{"formula": "tetragonal LaYN2", "sg": "P4/mmm", "xc": "WC", "calculated energy band gap [eV]": 0.00}
{"formula": "tetragonal V7Ru", "sg": "I4/mmm", "xc": "r2SCAN+SOC", "calculated energy band gap [eV]": 0.00}
{"formula": "tetragonal Pt5Al", "sg": "P4/mmm", "case": "(110) surface, 9.8 Å thick", "xc": "WC", "calculated energy band gap [eV]": 0.00}
{"formula": "Ti2InGa", "sg": "P4/mmm", "case": "(110) surface, 6.1 Å film", "xc": "HSE06 hybrid DFT", "calculated energy band gap [eV]": 0.00}
{"formula": "PdAgZn2", "sg": "Fm-3m", "case": "(110) surface, 10.8 Å film", "xc": "HSE06 hybrid DFT", "calculated energy band gap [eV]": 0.00}
{"formula": "cubic ScZrCo2", "sg": "Fm-3m", "xc": "HSE06 hybrid DFT", "calculated energy band gap [eV]": 0.00}
{"formula": "orthorhombic ordered Ga0.2Al0.8P0.8As0.2", "sg": "Imm2", "xc": "N12-SX", "calculated energy band gap [eV]": 2.14}
{"formula": "rhombohedral Mg3Au2Ag2", "sg": "R-3m", "case": "(0001) surface, 20.1 Å thick", "xc": "HISS", "calculated energy band gap [eV]": 0.00}
{"formula": "orthorhombic CrPdAs", "sg": "Pnma", "case": "(010) surface, 3.8 Å thick", "xc": "HSE06 hybrid DFT", "calculated energy band gap [eV]": 0.00}
{"formula": "trigonal Cs2ThI6", "sg": "P-3m1", "case": "(10-10) surface, 14.5 Å thick", "xc": "HSE06 hybrid DFT", "calculated energy band gap [eV]": 4.16}
{"formula": "tetragonal WMo4Si3", "sg": "I4/mcm", "case": "(101) surface, 10.9 Å thick", "xc": "DFT (PBEsol)", "calculated energy band gap [eV]": 0.00}
{"formula": "triclinic PbBiPO5", "sg": "P-1", "xc": "rMS-RPBEl", "calculated energy band gap [eV]": 3.76}
{"formula": "monoclinic Mg2Zn4Se5Te", "sg": "Cm", "xc": "DFT (PBEsol)", "calculated energy band gap [eV]": 0.99}
{"formula": "rhombohedral CaLaPTe", "sg": "R3m", "case": "(11-20) surface, 6.5 Å thick", "xc": "HSE12", "calculated energy band gap [eV]": 1.41}
{"formula": "orthorhombic Y6RhZn5", "sg": "Cmmm", "case": "(010) surface, 22.2 Å thick", "xc": "HISS", "calculated energy band gap [eV]": 0.00}
{"formula": "monoclinic PbSnSSe", "sg": "Cm", "case": "(010) surface, 6.3 Å thick", "xc": "DFT (PBEsol)", "calculated energy band gap [eV]": 0.66}